crystal & symmetry & case & method & result \\
\hline
Nb2TaTi & Pmmm, no. 47 & lattice fixed to that of TiTaW2 & HSE06 & calculated E_gap 0.0 eV \\
B2PSb & P-4m2, no. 115 & +3.38% [110]/[001] shear strain & GW (G0W0 from PBE) & calculated Eg^dir 1.172 eV \\
SnAu2Mg & Fm-3m, no. 225 & - & r2SCAN & density of states within about 0.2 eV of the Fermi energy 0.261 states/eV per atom; average vF 11.79 10⁵ m/s; isotropically averaged Drude plasma energy 6.833 eV; directionally averaged resistivity–mean free path product 12.15 10⁻¹⁶ Ω m² \\
MoTiSi & Ima2, no. 46 & - & PBEsol & mean atomic volume 15 Å³/atom \\